Crystal, Symmetry, Functional, Remark, Energy of mixing from NiTeBr and AlTeBr in the C2/m structure [meV/atom]
Al3NiTe4Br4, P1, r2SCAN+D3(BJ), doubtful: it includes the strain energy of another functional's geometry, 55.29